Computed values

Formula	Symmetry	Functional	Largest atomic magnetic moment [μ_B]	Saturation magnetization [T]	Lowest energy among non-FM spin configurations, referenced to FM [meV per magnetic atom]	measured
K3MnH5	I4/mcm	DFT (r2SCAN)	3.40	0.00	-23	-
VCo2O4	Cm, monoclinic	r²SCAN+U	2.53	0.63	-22	VCo2O4 (spinel, Fd-3m): saturation moment per atom 0.03 μB (4 K)